Ca2PdH4 (I4/mmm) by r²SCAN => formation energy -0.63 eV per atom
Sn3PdSr (#107) by r²SCAN => formation energy -0.60 eV per atom
Sn2In3PtSr3 (#189) by HSE06 (remark: doubtful: it includes the strain energy of another functional's geometry) => formation energy -0.67 eV per atom
Au2Ag5 (#139) by LDA (remark: doubtful: it includes the strain energy of another functional's geometry) => formation energy 0.02 eV per atom
Ti6SiC2F6 (P-31m) by r2SCAN+rVV10 => formation energy -2.17 eV per atom
Ga2Cu2YBa (#164) by HSE06 (remark: doubtful: it includes the strain energy of another functional's geometry) => formation energy -0.43 eV per atom
Al2AgLiSe4 (#82) by r²SCAN => formation energy -1.01 eV per atom
AgMg2Sr (#63) by LAK (remark: doubtful: it includes the strain energy of another functional's geometry) => formation energy -0.14 eV per atom
AlGa5N5As (P-6m2) by PET-OMat-S (machine-learned potential) (remark: doubtful: it includes the strain energy of another functional's geometry) => formation energy 0.20 eV per atom
ordered Mg1.5Zn0.5Au (#65) by SevenNet-l3i5 (machine-learned potential) => formation energy -0.46 eV per atom
In2Al3As3Sb2 (Imm2) by r²SCAN => formation energy -0.38 eV per atom
SnNbHfS6 (#163) by MACE-MPA-0 (machine-learned potential) (remark: doubtful: it includes the strain energy of another functional's geometry) => formation energy -0.93 eV per atom